DFT results

tetragonal AgCu2SbTe4 (No. 121) by r²SCAN+rVV10 → shear modulus 18 GPa, Young's modulus 47 GPa
trigonal Ba3SrNb2O9 (No. 164) by r²SCAN → calculated least direct gap 3.49 eV
hexagonal ZrBi(10-12) surface (No. 194) by r²SCAN → surface energy 0.76 J/m²
tetragonal AgMg2InTe4 (No. 121) by HSE → complexity factor of the holes in HSE06 1.9, hole mass in HSE06, in the lightest direction 0.66 mₑ, hole mass in HSE06, in the heaviest direction 0.73 mₑ, least vertical distance from the holes' band to the next, near its edge, in HSE06 0.00 eV, assured complexity factor of the holes in HSE06 1.9, assured density-of-states mass of the holes in HSE06 1.04 mₑ